Calculated properties

formula & space group & case & functional & remark & result \\
\hline
(010)-oriented SnSi3CGe3 surface & Cm & film 7.6 angstroms in thickness & BLYP & doubtful: it includes the strain energy of another functional's geometry & surface energy γ 0.82 J/m^2 \\
Al3BN4 & - & two-dimensional (2D) nanosheet & revPBE & - & electron affinity χ 2.28 eV \\
(11-20)-oriented ZrSiC2 surface & P6_3mc & film 5.0 angstroms in thickness & HSE06@PBE & - & computed bandgap energy 0.82 eV \\
Nb3VSe8 & P3m1 & neutral Nb vacancy (Vac_Nb) (site 3 of 3), vs. pure elements, 36 atoms/cell & MACE-MPA-0 (machine-learned potential) & doubtful: it includes the strain energy of another functional's geometry & formation energy E_f 4.03 eV \\